First-principles data

formula & space group & system & method & remark & maximum zone-center phonon frequency (no LO-TO splitting) [cm⁻¹] \\
\hline
MoNaCsCl$_{6}$ & P312, #149 & under biaxial strain of +2.4% in the (0001) plane, other dimensions fixed & DFT (r2SCAN) & without LO-TO splitting & 321 \\
CaPdGa6 & P4/mmm & - & MACE-MPA-0 (machine-learned potential) & without LO-TO splitting & 225 \\